crystal & system & method & remark & quadrupole coupling C_Q of ¹⁷O [MHz] & field-gradient asymmetry η \\
\hline
amorphous InGaZnO4 & O atom (bonded to 1 Ga and 3 Zn; 3.02 Å from the defect) at interstitial H (charge -1; as H on metal; nearest metals Zn at 1.6 Å, Ga at 1.8 Å, Ga at 2.7 Å, In at 3.1 Å and Ga at 3.3 Å) & r2SCAN meta-GGA & such values missed their lab check; a learned potential made the glass; usually not the lowest form at this charge & -2.16 & 0.68 \\